DFT results

| crystal | space group | case | functional | unpaired-spin count for q = +1 | unpaired-spin count for q = 0 | unpaired-spin count for q = -1 |
|---|---|---|---|---|---|---|
| ICl3 | P21/c | Cl vacancy, 4e (0.29, 0.08, 0.32) | r2SCAN+rVV10 with HSE06 band edges | 0.00 | 1 | 0.00 |